DFT results

bct Sn (I4/mmm) by GFN1-xTB (tight binding) (remark: doubtful: it relaxed to a cell whose proportions differ from the given one's by over 8%) -> total energy relative to the beta-tin structure -498.3 meV per atom